Computed values

Formula & System & Theory & Remark & ⁷¹Ga QCC (C_Q) [MHz] & Asymmetry parameter of the nuclear quadrupole interaction \\
\hline
InGaZnO4 in a low-density amorphous state at 5.53 g/cm³ & Ga atom (with a share of the trapped electrons; neighbours O at 1.87, 1.91 and 1.96 Å; nearest metal Zn at 2.61 Å; 1.46 Å from the defect) at an O vacancy (charge 0; the missing O was bonded to 1 In, 1 Ga and 1 Zn; nearest metals Ga at 1.5 Å, Zn at 1.7 Å, In at 2.1 Å, Ga at 2.8 Å and Ga at 3.3 Å) & HSE06 on r2SCAN geometries & such values missed their lab check; a learned potential made the glass & -18.7 & 0.52 \\